Computed values

Li3Ag2AuGa6O12 [C2/m], (201) surface | r²SCAN (remark: may be polar) | surface energy: 1.10 J/m²
ordered AgIn0.5Ga0.5TeSe [No. 5], (20-1) surface | r²SCAN+rVV10 | surface energy: 0.42 J/m²
ZnZr(BO3)2 [No. 148] | HSE06 | theoretical least direct gap: 5.96 eV | density: 4.57 g/cm³ | energy above competing phases: 61 meV/atom
Pb2HfO6 [No. 60] | HSE06 | theoretical least direct gap: 2.11 eV
B2 RhIn | r²SCAN+rVV10 | formation energy: -0.53 eV per atom
ordered Mg0.5Zn0.5O [No. 123] | r²SCAN | density: 5.30 g/cm³ | energy above competing phases: 47 meV/atom | cohesive energy: 4.47 eV/atom
aragonite-type SmBO3, (102) surface | r²SCAN | surface energy: 0.97 J/m²
Nb2MoO3 [No. 123] | PBEsol | net magnetic moment: 0.00 μB per atom